Simulation summary

hybrid DFT (HSE06) run on Ca2FePdO6 (P2_1/c) finished: largest site-resolved magnetic moment = 3.30 μ_B, magnetization = 0.00 T
r²SCAN, with independent particles run on Y4Pd2InGe4 (C2/m) finished: imaginary refractive index k of the film at 365 nm = 2.62, thin-film refractive index (n) at λ = 365 nm = 2.62
r²SCAN+U run on tokyoite (Ba2MnV2O8(OH)) (remark: the magnetic order is undecided) finished: magnetic moment per atom = 0.27 μB/atom
GW (G0W0 from r²SCAN) run on CuPt-ordered Ga0.5Al0.5As, start: r²SCAN finished: calculated band-gap energy = 1.97 eV
r²SCAN+rVV10 run on yttrium diselenide (Immm) finished: volumetric mass density = 5.39 g cm⁻³, energy relative to competing phases = 41 meV per atom, cohesive energy Ec = 5.06 eV/atom
DFT (r2SCAN) run on EuGd2Te4 (Pnma) finished: V/N = 34.8 Å3/atom
DFT (r2SCAN) run on SrWN3 (P21/c) finished: shear modulus μ = 44 GPa, Young's modulus E = 112 GPa
DFT (PBEsol) run on dmitryivanovite (monocalcium aluminate) finished: magnetic moment per atom = 0.00 μB/atom
DFT (r2SCAN) run on PrNdSb2 (R-3m) finished: intermediate-to-maximum principal plasma frequency ratio = 1, solar absorptance of a flat surface = 60 %, visible light transmittance of a film 10 nm thick = 37 %, −Re(ε)/Im(ε) at a wavelength of 633 nm = 0.00, R(633 nm) = 38 %, variation of reflectance R with polarisation at 633 nm = 0 points
DFT (r2SCAN) run on Nd4HgS2 (Cmcm) (remark: 4f moments left out; the magnetic order is undecided) finished: magnetic moment per atom = 0.12 μB/atom
DFT (r2SCAN) run on WGe2 (Pnma) finished: shear modulus μ = 130 GPa, Young's modulus E = 316 GPa
DFT (r2SCAN) run on Hg5Ga2Te8 (I-4m2) finished: r2SCAN electron-phonon coupling constant λ at a doping of 0.1 holes per atom = 0.34, ω_log (r2SCAN, 0.1 holes/atom) = 5.0 meV, superconducting critical temperature Tc at a hole doping of 0.1 per atom (anisotropic theory, r2SCAN) = 0.0 K, superconducting Tc at 0.1 holes/atom (r2SCAN) = 0.0 K
r²SCAN+rVV10 run on bismuth scandate (C2/c) finished: heat of formation = -2.61 eV/atom
DFT (r2SCAN) run on BaNiIn2 (Cmcm), (010) slab, non-spin-polarized finished: surface energy γ = 0.61 J/m²
DFT (r2SCAN) run on NiAs-type scandium monotelluride finished: spectral bandwidth of optical hyperbolicity = 0.00 eV, CIELAB chroma C*ab = 9, CIE L* = 56, a* (redness/greenness) = 9, CIE 1976 colour parameter b* = -2, lowest principal plasma energy = 2.84 eV
DFT (r2SCAN) run on manganese mononitride (F-43m), (110) slab finished: surface energy γ = 1.41 J/m²